DFT results

Q: What does GGA-PBEsol give for Ga diffusion in bulk Rh (remark: the same calculation in r2SCAN missed its lab check)?
A: The energy penalty for substitutional occupancy by Ga relative to its most stable state there is 0.00 eV and the E(Ga_Rh + V_Rh pair) − E(most stable Ga state there) is 1.93 eV.